{"compound": "trigonal TaMoN2", "space_group": "P-3m1", "method": "MACE-MPA-0 (machine-learned potential)", "heat of formation [eV per atom]": -0.66}
{"compound": "cubic CoNiSi", "space_group": "F-43m", "method": "DFT (LDA)", "remark": "doubtful", "heat of formation [eV per atom]": -0.10}
{"compound": "BaPbZr2O6", "space_group": "Cm", "method": "DFT-PBEsol", "heat of formation [eV per atom]": -2.95}
{"compound": "trigonal Li3Cu5", "space_group": "P3m1", "method": "DFT-PBEsol", "heat of formation [eV per atom]": 0.05}
{"compound": "rhombohedral CdRuPSb", "space_group": "R3m", "method": "DFT-PBE", "heat of formation [eV per atom]": 0.08}
{"compound": "hexagonal Zr4CdAlC2", "space_group": "P-6m2", "method": "DFT (LDA)", "remark": "doubtful: it includes the strain energy of another functional's geometry", "heat of formation [eV per atom]": -0.66}
{"compound": "AuZn3", "space_group": "Pm-3m", "method": "rSCAN", "heat of formation [eV per atom]": -0.12, "experiment": "AuZn3 (Pm-3n): formation enthalpy = -93.8 kJ/mol (298 K)"}
{"compound": "Cd4S2SeTe", "space_group": "P3m1", "method": "MACE-MPA-0 (machine-learned potential)", "heat of formation [eV per atom]": -0.57}